Q: What does r2SCAN give for a (112)-oriented La4 Li1 Mo1 O12 Tc2 surface [P-1]?
A: The VBM depth below vacuum is 3.69 eV.

Task: estimate the DD-RSH-CAM with spin-orbit coupling result for germanium dioxide [Pnma].
Answer: computed bandgap difference (lowest direct − fundamental, DD-RSH-CAM) 0.19 eV

Q: What does r2SCAN+DMFT at 600 K with a fixed double counting give for KCu2Ni2S3 [Pmm2] (double counting: fixed, bands: r2scan, kelvin: 600)?
A: The magnetic-ion contribution to the states at the poorer edge of the DMFT gap (0 if there is no gap or a wide band sets it) is 0.00 %.

Task: estimate the r2SCAN result for Ca1 Ge4 In3 [Pc].
Answer: cell volume per atom 24.8 A^3/atom

Task: estimate the PBEsol result for the (100) surface of Ca6CoPd8Si3 [C2/m] (no spin).
Answer: surface energy σ 1.17 J/m²

Task: estimate the r2SCAN result for Mg3Zn2O5 [C2/m].
Answer: computed band gap 1.16 eV

Q: What does r2SCAN+rVV10 give for titanium niobium oxide [C2/c] (nonmagnetic calculation)?
A: The density ρ is 5.05 g/cm3 and the cohesive energy (E_coh) is 6.89 eV atom⁻¹.
As measured, TiNb2O7 (monoclinic, C2/m) has a density of 4.34 g/cm³.

Q: What does r2SCAN give for Fe1 Mn3 Ni1 Si5 [P212121]?
A: The magnetic moment is 0.00 μ_B/atom.

Task: estimate the r2SCAN result for D022 titanium trialuminide.
Answer: magnetic moment 0.00 μ_B/atom

Task: estimate the HSE06 result for Ca1 Po4 Y2 [P2/m].
Answer: computed minimum direct band gap 0.95 eV

Task: estimate the r2SCAN result for C1 Ga2 [P-1].
Answer: computed band gap 0.00 eV

Task: estimate the r2SCAN+U result for Mn23 Ni7 O40 [P-1].
Answer: magnetic moment 1.16 μ_B/atom